First-principles data

tetragonal Cd4S3SnTe2 (space group #107), at a pressure of 1.5 GPa | revPBE | average DOS within approximately ±0.2 eV of the Fermi level 0.161 states/eV per atom
Sr2ZrRuO6 (space group C2/m), -1.6% uniaxial strain along [001] | GGA-PBE | average DOS within approximately ±0.2 eV of the Fermi level 0.271 states/eV per atom | spin polarization near the Fermi level -98.77 % | largest local spin magnetic moment μ_spin 1.407 μ_B | strain energy Es 2.257 meV/atom | tension-positive uniaxial stress -3.256 GPa
WS3 (space group Pm-3m) | GGA-PBE | average DOS within approximately ±0.2 eV of the Fermi level 0.667 states/eV per atom | average Fermi velocity 5.029 10⁵ m/s | Voigt–Reuss–Hill shear modulus 40.34 GPa | modulus of elasticity (Hill average) 106.1 GPa | stiffness matrix element C11 220.3 GPa | stiffness matrix element C12 33.05 GPa
hexagonal MoNbS2Se2 (space group #187), (0001) biaxial strain, ε = -1.5% | GFN1-xTB (tight binding) (remark: doubtful: it relaxed to a cell whose proportions differ from the given one's by over 8%) | average DOS within approximately ±0.2 eV of the Fermi level 0.857 states/eV per atom | strain energy Es 3.671 meV/atom | mean biaxial stress (tension positive) -2.384 GPa